tetragonal Ti4WAl3 (P4/mmm, tetragonal)
functional: DFT (r2SCAN)
Ti 3d partial density of states at the Fermi level per eV per Ti atom: 1.34
W 5d partial density of states at the Fermi level per eV per W atom: 0.31
Al 3p partial density of states at the Fermi level per eV per Al atom: 0.13

orthorhombic BaOs2Si2 (Fddd, orthorhombic)
functional: DFT (r2SCAN)
Ba 5d partial density of states at the Fermi level per eV per Ba atom: 0.15
Os 5d partial density of states at the Fermi level per eV per Os atom: 0.36
Si 3p partial density of states at the Fermi level per eV per Si atom: 0.12

Ba4NbAs4 (P42/nmc)
functional: r2SCAN+rVV10
Ba 5d partial density of states at the Fermi level per eV per Ba atom: 0.53
Nb 4d partial density of states at the Fermi level per eV per Nb atom: 0.73
As 4s partial density of states at the Fermi level per eV per As atom: 0.010
As 4p partial density of states at the Fermi level per eV per As atom: 0.094

tetragonal TaNb14Sb (P4/mmm, tetragonal)
functional: DFT (r2SCAN)
Ta 5d partial density of states at the Fermi level per eV per Ta atom: 0.94
Nb 4d partial density of states at the Fermi level per eV per Nb atom: 0.99
Sb 5s partial density of states at the Fermi level per eV per Sb atom: 0.14
Sb 5p partial density of states at the Fermi level per eV per Sb atom: 0.22

tetragonal WMnIr6 (P4/mmm, tetragonal)
functional: DFT (r2SCAN)
W 5d partial density of states at the Fermi level per eV per W atom: 0.28
Mn 3d partial density of states at the Fermi level per eV per Mn atom: 0.41
Ir 5d partial density of states at the Fermi level per eV per Ir atom: 0.57

tetragonal Ca8Mg (I4/mmm, tetragonal)
functional: DFT (r2SCAN)
Ca 3d partial density of states at the Fermi level per eV per Ca atom: 0.81

tetragonal Sc12In3Ga (P4/mmm, tetragonal)
functional: DFT (r2SCAN)
Sc 3d partial density of states at the Fermi level per eV per Sc atom: 0.69
In 5s partial density of states at the Fermi level per eV per In atom: 0.003
In 5p partial density of states at the Fermi level per eV per In atom: 0.16
Ga 4s partial density of states at the Fermi level per eV per Ga atom: 0.003
Ga 4p partial density of states at the Fermi level per eV per Ga atom: 0.16

monoclinic Ca6Ag3Ge5 (Cm, monoclinic)
functional: DFT (r2SCAN)
Ca 3d partial density of states at the Fermi level per eV per Ca atom: 0.32
Ag 4d partial density of states at the Fermi level per eV per Ag atom: 0.058
Ge 4s partial density of states at the Fermi level per eV per Ge atom: 0.010
Ge 4p partial density of states at the Fermi level per eV per Ge atom: 0.44

La3Pd4Pt2Si6 (P4mm)
functional: DFT (r2SCAN)
La 5d partial density of states at the Fermi level per eV per La atom: 0.72
La 4f partial density of states at the Fermi level per eV per La atom: 0.086
Pd 4d partial density of states at the Fermi level per eV per Pd atom: 0.31
Pt 5d partial density of states at the Fermi level per eV per Pt atom: 0.18
Si 3p partial density of states at the Fermi level per eV per Si atom: 0.44

orthorhombic VGaAl (Cmmm, orthorhombic)
functional: DFT (r2SCAN)
V 3d partial density of states at the Fermi level per eV per V atom: 0.66
Ga 4s partial density of states at the Fermi level per eV per Ga atom: 0.031
Ga 4p partial density of states at the Fermi level per eV per Ga atom: 0.11
Al 3p partial density of states at the Fermi level per eV per Al atom: 0.096

Ta4Mn3Co (Pmmm)
functional: DFT (r2SCAN)
Ta 5d partial density of states at the Fermi level per eV per Ta atom: 0.22
Mn 3d partial density of states at the Fermi level per eV per Mn atom: 0.24
Co 3d partial density of states at the Fermi level per eV per Co atom: 0.18

hexagonal Ba2Mg6Al3 (P-62m, hexagonal)
functional: DFT (r2SCAN)
Ba 5d partial density of states at the Fermi level per eV per Ba atom: 0.86
Al 3p partial density of states at the Fermi level per eV per Al atom: 1.24

orthorhombic Y2CoIrGa (Imm2, orthorhombic)
functional: DFT (r2SCAN)
Y 4d partial density of states at the Fermi level per eV per Y atom: 0.48
Co 3d partial density of states at the Fermi level per eV per Co atom: 0.52
Ir 5d partial density of states at the Fermi level per eV per Ir atom: 0.32
Ga 4s partial density of states at the Fermi level per eV per Ga atom: 0.026
Ga 4p partial density of states at the Fermi level per eV per Ga atom: 0.55

orthorhombic Ni3Zn (Cmmm, orthorhombic)
functional: DFT (r2SCAN)
Ni 3d partial density of states at the Fermi level per eV per Ni atom: 0.87
Zn 3d partial density of states at the Fermi level per eV per Zn atom: 0.012

tetragonal RhPt3Zn4 (P4/mmm, tetragonal)
functional: DFT (r2SCAN)
Rh 4d partial density of states at the Fermi level per eV per Rh atom: 0.20
Pt 5d partial density of states at the Fermi level per eV per Pt atom: 0.16
Zn 3d partial density of states at the Fermi level per eV per Zn atom: 0.007

hexagonal Y2Mn12GaGe11 (P6mm, hexagonal)
functional: DFT (r2SCAN)
Y 4d partial density of states at the Fermi level per eV per Y atom: 0.28
Mn 3d partial density of states at the Fermi level per eV per Mn atom: 0.50
Ga 4s partial density of states at the Fermi level per eV per Ga atom: 0.027
Ga 4p partial density of states at the Fermi level per eV per Ga atom: 0.24
Ge 4s partial density of states at the Fermi level per eV per Ge atom: 0.009
Ge 4p partial density of states at the Fermi level per eV per Ge atom: 0.12

orthorhombic Ca2ZnSb2 (Ibam, orthorhombic)
functional: r2SCAN+rVV10
Ca 3d partial density of states at the Fermi level per eV per Ca atom: 0.021
Zn 3d partial density of states at the Fermi level per eV per Zn atom: 0.002
Sb 5s partial density of states at the Fermi level per eV per Sb atom: 0.00
Sb 5p partial density of states at the Fermi level per eV per Sb atom: 0.073

orthorhombic CaYNi4In2 (Pmm2, orthorhombic)
functional: DFT (r2SCAN)
Ca 3d partial density of states at the Fermi level per eV per Ca atom: 0.28
Y 4d partial density of states at the Fermi level per eV per Y atom: 0.56
Ni 3d partial density of states at the Fermi level per eV per Ni atom: 0.82
In 5s partial density of states at the Fermi level per eV per In atom: 0.046
In 5p partial density of states at the Fermi level per eV per In atom: 0.39

rhombohedral Sc8As3PSe3 (R-3m, rhombohedral)
functional: DFT (r2SCAN)
Sc 3d partial density of states at the Fermi level per eV per Sc atom: 0.79
As 4s partial density of states at the Fermi level per eV per As atom: 0.003
As 4p partial density of states at the Fermi level per eV per As atom: 0.072
P 3p partial density of states at the Fermi level per eV per P atom: 0.028
Se 4p partial density of states at the Fermi level per eV per Se atom: 0.068

monoclinic Fe6Si5 (C2/m, monoclinic)
functional: DFT (r2SCAN)
Fe 3d partial density of states at the Fermi level per eV per Fe atom: 0.68
Si 3p partial density of states at the Fermi level per eV per Si atom: 0.15

orthorhombic Mg3Co2Ga3 (Pnma, orthorhombic)
functional: DFT (r2SCAN)
Co 3d partial density of states at the Fermi level per eV per Co atom: 0.78
Ga 4s partial density of states at the Fermi level per eV per Ga atom: 0.041
Ga 4p partial density of states at the Fermi level per eV per Ga atom: 0.32

tetragonal Pt5ZnTe (P4/mmm, tetragonal)
functional: DFT (r2SCAN)
Pt 5d partial density of states at the Fermi level per eV per Pt atom: 0.21
Zn 3d partial density of states at the Fermi level per eV per Zn atom: 0.001
Te 5s partial density of states at the Fermi level per eV per Te atom: 0.029
Te 5p partial density of states at the Fermi level per eV per Te atom: 0.072

Pd4GaAl3 (R-3m)
functional: DFT (r2SCAN)
Pd 4d partial density of states at the Fermi level per eV per Pd atom: 0.20
Ga 4s partial density of states at the Fermi level per eV per Ga atom: 0.077
Ga 4p partial density of states at the Fermi level per eV per Ga atom: 0.29
Al 3p partial density of states at the Fermi level per eV per Al atom: 0.29

tetragonal Ba3RuO7 (P4/mbm, tetragonal)
functional: DFT (r2SCAN)
Ba 5d partial density of states at the Fermi level per eV per Ba atom: 0.033
Ru 4d partial density of states at the Fermi level per eV per Ru atom: 0.26
O 2p partial density of states at the Fermi level per eV per O atom: 0.21

CrB-type ZrAl (Cmcm, orthorhombic)
functional: DFT (r2SCAN)
Zr 4d partial density of states at the Fermi level per eV per Zr atom: 0.93
Al 3p partial density of states at the Fermi level per eV per Al atom: 0.17

CuMgInF6 (P42nm)
functional: DFT (r2SCAN)
Cu 3d partial density of states at the Fermi level per eV per Cu atom: 0.84
In 5s partial density of states at the Fermi level per eV per In atom: 0.009
In 5p partial density of states at the Fermi level per eV per In atom: 0.002
F 2p partial density of states at the Fermi level per eV per F atom: 0.009

WC-type MoN (P-6m2)
functional: DFT (r2SCAN)
Mo 4d partial density of states at the Fermi level per eV per Mo atom: 0.87
N 2p partial density of states at the Fermi level per eV per N atom: 0.14

CeThIr2P2 (P-3m1)
functional: DFT (r2SCAN)
Ce 5d partial density of states at the Fermi level per eV per Ce atom: 0.37
Ce 4f partial density of states at the Fermi level per eV per Ce atom: 1.86
Th 6d partial density of states at the Fermi level per eV per Th atom: 0.43
Th 5f partial density of states at the Fermi level per eV per Th atom: 0.16
Ir 5d partial density of states at the Fermi level per eV per Ir atom: 0.20
P 3p partial density of states at the Fermi level per eV per P atom: 0.13

tetragonal Y8CuGe5 (I-4, tetragonal)
functional: DFT (r2SCAN)
Y 4d partial density of states at the Fermi level per eV per Y atom: 0.56
Cu 3d partial density of states at the Fermi level per eV per Cu atom: 0.041
Ge 4s partial density of states at the Fermi level per eV per Ge atom: 0.011
Ge 4p partial density of states at the Fermi level per eV per Ge atom: 0.11

monoclinic Pd5Au2Zn2 (C2/m, monoclinic)
functional: DFT (r2SCAN)
Pd 4d partial density of states at the Fermi level per eV per Pd atom: 0.37
Au 5d partial density of states at the Fermi level per eV per Au atom: 0.089
Zn 3d partial density of states at the Fermi level per eV per Zn atom: 0.005

Y2ScB6 (Pbam)
functional: DFT (r2SCAN)
Y 4d partial density of states at the Fermi level per eV per Y atom: 0.68
Sc 3d partial density of states at the Fermi level per eV per Sc atom: 0.69
B 2p partial density of states at the Fermi level per eV per B atom: 0.16

orthorhombic Ta5Nb2Mn (Pbam, orthorhombic)
functional: DFT (r2SCAN)
Ta 5d partial density of states at the Fermi level per eV per Ta atom: 0.87
Nb 4d partial density of states at the Fermi level per eV per Nb atom: 0.89
Mn 3d partial density of states at the Fermi level per eV per Mn atom: 1.02